Compound & Space group & Theory & Remark & Lattice constant c [Å] \\
\hline
trigonal TiAs$_2$O$_6$F$_2$ & P$\bar{3}$m1 & HSE06+D3 & doubtful: two programs disagree under rVV10 & 6.053 \\